crystal & method & remark & p-type Schottky barrier [eV] \\
\hline
largely disordered PbTi/ZrO$_2$ stack & r2SCAN with HSE06 band edges & a learned potential made the glass; doubtful & 4.096 \\
crystalline Zr$_3$NbC$_4$/Al$_2$O$_3$ stack, with 4.5 interfacial O atoms per nm² & r2SCAN with HSE06 band edges & a learned potential made the glass; doubtful & 4.532 \\